[LDA (VWN)] IrMn (space group No. 123), +1.5% biaxial strain parallel to (001): magnetic moment = 0.00 μB/atom